First-principles data

Compound  Space group  Method  Result
Cu3Cr(PO4)4  Pm, monoclinic  r2SCAN+U  Cu 3d PDOS per atom integrated over occupied states 9.1; centre of gravity of the occupied Cu 3d states with respect to the top of the valence band -3.67 eV; Cr 3d PDOS per atom integrated over occupied states 3.9; centre of gravity of the occupied Cr 3d states with respect to the top of the valence band -3.33 eV; P 3p PDOS per atom integrated over occupied states 1.0; centre of gravity of the occupied P 3p states with respect to the top of the valence band -5.48 eV
FeP5O15  P21/m, monoclinic  r2SCAN+U+rVV10  bandgap pressure coefficient α_P -105 meV/GPa; calculated derivative of the band gap with respect to ln V 3.02 eV; calculated logarithmic volume derivative of the minimum direct bandgap -0.11 eV; volume scaling exponent of the magnetic moment 0.00; B 28.8 GPa